Calculated properties

At the rev-vdW-DF2 level, a 4-layer stack of H-MoTe2 in AbA BaB AbA BaB stacking (atomic planes listed from the bottom, A/B/C for anions and a/b/c for cations) (remark: not checked against measurements; sensitive to the choice of valence shells) shows an interlayer binding energy Eb per interface of 24.06 meV/Å^2.